amorphous TeO2, O-site C (C_O), averaged over sites by hybrid DFT (HSE06) (remark: this method missed its lab check; a learned potential made the glass; only 1 of 6 sites gave a value) → vertical trap level above the valence band edge for q = +1 → +2 0.54 eV, +1 → +2 charge transition level below the conduction band bottom, atoms fixed in the relaxed structure of charge state +1 3.46 eV, vertical trap level above the valence band edge for q = +1 → 0 2.91 eV, +1 → 0 charge transition level below the conduction band bottom, atoms fixed in the relaxed structure of charge state +1 1.09 eV
amorphous ZrO2, O-site As (As_O), averaged over sites by hybrid DFT (HSE06) (remark: this method missed its lab check; a learned potential made the glass) → vertical trap level above the valence band edge for q = 0 → +1 1.61 eV, 0 → +1 charge transition level below the conduction band bottom, atoms fixed in the relaxed structure of charge state 0 3.62 eV, vertical trap level above the valence band edge for q = 0 → -1 3.93 eV, 0 → -1 charge transition level below the conduction band bottom, atoms fixed in the relaxed structure of charge state 0 1.30 eV, vertical trap level above the valence band edge for q = -1 → 0 2.08 eV, -1 → 0 charge transition level below the conduction band bottom, atoms fixed in the relaxed structure of charge state -1 3.13 eV
amorphous InGaZnO4, Sn on Zn's site, mean over sites by hybrid DFT (HSE06) (remark: this method missed its lab check; a learned potential made the glass) → vertical trap level above the valence band edge for q = 0 → +1 1.19 eV, 0 → +1 charge transition level below the conduction band bottom, atoms fixed in the relaxed structure of charge state 0 1.48 eV
amorphous Al3NO3, Li in an interstitial position (Li_i), averaged over sites by hybrid DFT (HSE06) (remark: this method missed its lab check in oxides; a learned potential made the glass; only 2 of 6 sites gave a value) → vertical trap level above the valence band edge for q = 0 → +1 2.94 eV, 0 → +1 charge transition level below the conduction band bottom, atoms fixed in the relaxed structure of charge state 0 1.65 eV